DFT results

Within BEEF-vdW, Ba2HfPdO6 (Fm-3m) is found to have a volume of 14.1 Å³ per atom.